Calculated properties

Compound	Space group	System	Method	Remark	Single-mode anharmonic fundamental ν_01 [cm⁻¹]	Anharmonic wavenumber of the first overtone [cm⁻¹]	Anharmonic v = 0 → 1 transition wavenumber on deuteration (H → D) [cm⁻¹]	Anharmonic H/D frequency ratio	Relative anharmonic shift from the harmonic wavenumber [%]
wurtzite BeO	P63mc	boron-on-beryllium substitution neighboring a hydrogen interstitial defect, charge -4, C1 symmetry, local vibrational mode: the highest of 2, mainly a stretch of B-H	DFT-r2SCAN	the structure may be metastable in r2SCAN; the neighbours' giving way would lower it by roughly 1%	2819	5574	2081	1.355	-2.3